Computed values

Within r2SCAN with HSE06 band edges, interstitial H in CdZn4Se4S in Imm2 is found to have a transition level above valence band (+1/-1) of 1.75 eV and a transition level below conduction band (+1/-1) of 0.55 eV.
Within r²SCAN, a (3 3 -1)-oriented surface of MgBe$_{2}$Se$_{3}$ in Cc (top layer Se, then MgBe$_{2}$Se) is found to have a mean surface energy of 0.50 J/m², an empty surface states below conduction bottom of 0.12 eV and a mean tensile surface stress averaged over directions of 0.3 N/m.
Within r2SCAN with HSE06 band edges, the point defect Sn$_{As}$ in lanthanum diarsenide (LaAs$_{2}$) in Cc (under growth conditions most conducive to the defect, on the 4a site at (0.31, 0.03, 0.68)) is found to have a formation energy with Fermi level at valence band top (charge -1) of 1.59 eV.
The (In$_{Ga}$ + Ge$_{Ga}$) complex in wurtzite gallium nitride in P6$_{3}$mc was studied in HSE06, where its binding energy (positive if they attract) (Fermi level at the valence band's top) equals 0.04 eV, its binding energy (positive if they attract) (Fermi level at mid-gap) equals 0.04 eV, its binding energy (positive if they attract) (Fermi level at the conduction band's bottom) equals 0.04 eV and its binding energy (positive if they attract) (between neutral defects) equals 0.04 eV.
The (100) surface of InSbS in C2/m (ending in S over Sb) was studied in r2SCAN+rVV10, where its surface energy equals 0.2 J/m².
The point defect Se$_{i}$ in Ga$_{5}$P$_{3}$Se$_{3}$ in Pmm2 (growth conditions most conducive to defect formation) was studied in r2SCAN with HSE06 band edges (remark: further charges may be stable), where its formation energy with Fermi level at valence band top (charge 0) equals 2.08 eV, its formation energy with Fermi level at valence band top (charge -1) equals 4.18 eV and its formation energy with Fermi level at valence band top (charge -2) equals 6.24 eV.
The point defect La$_{Hg}$ in Na$_{4}$HgP$_{2}$ in R-3m (growth conditions most conducive to defect formation) was studied in r2SCAN+rVV10 with HSE06 band edges (remark: further charges may be stable), where its formation energy with Fermi level at valence band top (charge +1) equals 0.96 eV and its formation energy with Fermi level at valence band top (charge -1) equals 3.62 eV.
Within HSE06, the point defect Ti$_{Zr}$ in HZO (HfZrO$_{4}$) in Cmmm (remark: further charges may be stable) is found to have a transition level above valence band (+2/0) of 0.48 eV, a transition level below conduction band (+2/0) of 4.82 eV, a transition level above valence band (0/-1) of 3.44 eV, a transition level below conduction band (0/-1) of 1.87 eV, a transition level above valence band (-1/-2) of 5.01 eV and a transition level below conduction band (-1/-2) of 0.29 eV.
The (0001) surface of Zr6CoAl2 in P-62m (ending in Zr3Co over Zr3Al2 and, on the other side, ending in Zr3Al2 over Zr3Co) was studied in r²SCAN, where its mean surface energy equals 1.86 J/m² and its mean tensile surface stress averaged over directions equals 1.9 N/m.
Within r2SCAN with HSE06 band edges, the point defect Cu$_{i}$ in magnesium cyanamide (MgCN$_{2}$) in R-3m is found to have a transition level above valence band (+1/-1) of 3.56 eV and a transition level below conduction band (+1/-1) of 1.52 eV.
Within r2SCAN+rVV10 with HSE06 band edges, the point defect Si$_{Ga}$ in AgGaTeSe in Cc (growth conditions most conducive to defect formation) (remark: further charges may be stable) is found to have a formation energy with Fermi level in mid gap of 0.71 eV.
Within r²SCAN, a dilute Fe solute in AlB2-type HfB2 in P6/mmm (remark: it replaces Hf; with a chemical potential of -3.21 eV for the replaced atom) is found to have a heat of solution from its element of 0.60 eV.
The point defect Mg$_{Cu}$ in CuTiPSe$_{5}$ in P-1 (2i site at (0.04, 0.35, 0.37), under the growth conditions most favorable for the defect) was studied in r2SCAN+rVV10 with HSE06 band edges, where its formation energy with Fermi level at valence band top (charge +1) equals 0.80 eV, its formation energy with Fermi level at valence band top (charge 0) equals 1.24 eV and its formation energy with Fermi level at valence band top (charge -1) equals 2.92 eV.
Within HSE06, Al vacancy in Sr2TbAlSe5 in Cmc21 (remark: further charges may be stable; 4f levels left out) is found to have a transition level above valence band (+1/-1) of 0.96 eV, a transition level below conduction band (+1/-1) of 1.50 eV, a transition level above valence band (-1/-3) of 1.63 eV and a transition level below conduction band (-1/-3) of 0.83 eV.
A (1 1 1)-oriented surface of Cu$_{2}$HgSiTe$_{2}$Se$_{2}$ in Fmm2 (top layer a half layer of Hg, then Se, from the bulk band edges) was studied in r2SCAN+rVV10, where its electron affinity equals 4.8 eV.
The point defect Mg$_{Er}$ in K$_{3}$ErSi$_{3}$O$_{8}$(OH)$_{2}$ in Pnma was studied in r2SCAN with HSE06 band edges (remark: further charges may be stable; 4f levels left out), where its transition level above valence band (0/-1) equals 2.19 eV and its transition level below conduction band (0/-1) equals 4.35 eV.